Calculated properties

1. gas-phase insertion Ru(CH3)Cp(CO)2 + SiF2 → Ru(SiF2CH3)Cp(CO)2: PW6B95-D3(BJ) on a saddle from the learned potential OrbMol-v2 (remark: not checked against measurements; DFT didn't confirm this saddle) transition-state energy without ZPE or thermal corrections vs. the free reactants (singlet route, step 2 of 2) 26.0 kJ/mol